Computed values

Nb3C4 in Immm, No. 71; r2SCAN; bulk modulus: 265 GPa
C12H14N2O2Te4 in P21/c, No. 14; r2SCAN+D3(BJ); energy of formation: -0.07 eV/atom